K2Ca4Si8O21 (P-1, No. 2) | r²SCAN | shear modulus: 41 GPa | Young's modulus: 104 GPa
Fe3Sn7 (Im-3m) | r²SCAN | shear modulus: 26 GPa | Young's modulus: 68 GPa
Ca4AsI5 (C2/m, No. 12) | r²SCAN | shear modulus: 13 GPa | Young's modulus: 32 GPa
TlCo3O6 (C2/m, No. 12) | r2SCAN+U | shear modulus: 69 GPa | Young's modulus: 177 GPa
Sr3VO6 (P-1, No. 2) | r²SCAN | shear modulus: 30 GPa | Young's modulus: 82 GPa
tetragonal SiS2 (I-42d, No. 122) | r2SCAN+rVV10 | shear modulus: 23 GPa | Young's modulus: 56 GPa
Zr3Cr2Ga6 (Pmmn, No. 59) | r²SCAN | shear modulus: 73 GPa | Young's modulus: 178 GPa
HfTi2MnCo8 (R3m) | r²SCAN | shear modulus: 70 GPa | Young's modulus: 185 GPa
Li2Sn(OH)6 (P-31m, No. 162) | r²SCAN | shear modulus: 25 GPa | Young's modulus: 62 GPa
kesterite Cu2ZnSiSe4 | r2SCAN+rVV10 | shear modulus: 31.6 GPa | Young's modulus: 83 GPa
Mn3Fe5 (Cmmm, No. 65) | r²SCAN | shear modulus: 59 GPa | Young's modulus: 151 GPa
Ba2Te3 (P-1) | r2SCAN+rVV10 | shear modulus: 10 GPa | Young's modulus: 27 GPa
InGaAsP (R3m) | r2SCAN+rVV10 | shear modulus: 38 GPa | Young's modulus: 98 GPa
LuPdGa (P-62m, No. 189) | r²SCAN | shear modulus: 30 GPa | Young's modulus: 81 GPa
Li2Mo3S4 (P1) | r2SCAN+rVV10 | shear modulus: 38 GPa | Young's modulus: 98 GPa
MnZrO3 (R-3, No. 148) | r2SCAN+U | shear modulus: 56 GPa | Young's modulus: 150 GPa
Fe5SiO8 (P21/c, No. 14) | r2SCAN+U | shear modulus: 64 GPa | Young's modulus: 171 GPa
Ti3NbAl2C2 (P3m1) | r²SCAN | shear modulus: 125 GPa | Young's modulus: 297 GPa
MgV4O10 (P-1, No. 2) | r2SCAN+U | shear modulus: 27 GPa | Young's modulus: 72 GPa
Hf2NiAs (P21/m, No. 11) | r²SCAN | shear modulus: 92 GPa | Young's modulus: 232 GPa
cubic perovskite SrFeO3 | r²SCAN | shear modulus: 105 GPa | Young's modulus: 256 GPa
RhZn5 (Immm) | r²SCAN | shear modulus: 59 GPa | Young's modulus: 155 GPa
ZrMo3B2C2 (Amm2, No. 38) | r²SCAN | shear modulus: 185 GPa | Young's modulus: 457 GPa
Ca5Y3S8 (R-3m, No. 166) | r²SCAN | shear modulus: 50.1 GPa | Young's modulus: 123 GPa
Ti6BeBi2 (P-62m) | r²SCAN | shear modulus: 60 GPa | Young's modulus: 150 GPa
K2ZnTe2 (Ibam, No. 72) | r2SCAN+rVV10 | shear modulus: 9 GPa | Young's modulus: 24 GPa
Ir2InB2 (I4/mmm, No. 139) | r²SCAN | shear modulus: 73 GPa | Young's modulus: 194.4 GPa
Fe6Ga2B (Fm-3m) | r²SCAN | shear modulus: 30 GPa | Young's modulus: 83 GPa
FeO (C2/c, No. 15) | r2SCAN+U | shear modulus: 63 GPa | Young's modulus: 167 GPa [lab value: FeO (wüstite, Fm-3m): shear modulus = 47 GPa (298 K, polycrystalline average)]
BiGeTe3 (P-31m, No. 162) | r2SCAN+rVV10 | shear modulus: 13 GPa | Young's modulus: 33 GPa
NaScSi2O6 pyroxene | r²SCAN | shear modulus: 64 GPa | Young's modulus: 162 GPa
Pd5P (C2/m, No. 12) | r²SCAN | shear modulus: 31 GPa | Young's modulus: 86 GPa